HSE06 gives BaGa2O4 (Ama2) a B0 of 80 GPa.

HSE06 gives Ca2MgZnGa4Al2 (C222) a B0 of 60 GPa.

SG4 predicts that AgRhS2 (P-3m1, no. 164) has a B0 of 117 GPa.

PET-OMat-S (machine-learned potential) gives BaAuSn (Imm2, no. 44) a B0 of 41 GPa.

PET-OMat-S (machine-learned potential) gives Ta2NbPt (P4/mmm, no. 123) a B0 of 205 GPa.

PBEsol gives Cd4S2SeTe (I-4, no. 82) a B0 of 53 GPa.

PET-OMat-S (machine-learned potential) predicts that CuScSe2 (P4/mmm, no. 123) has a B0 of 77 GPa.

PBEsol predicts that ScInS2 (P6_3/mmc, no. 194) has a B0 of 54 GPa.

HISS gives SrPt3In2 (P6/mmm, no. 191) a B0 of 120 GPa.

PBEsol predicts that LiCo2GaSe4 (I-42m) has a B0 of 54 GPa.

PBEsol predicts that Ba2MgCd3Sb4 (C222, no. 21) has a B0 of 40 GPa.

SevenNet-l3i5 (machine-learned potential) gives YScTi (I4mm, no. 107) a B0 of 68 GPa.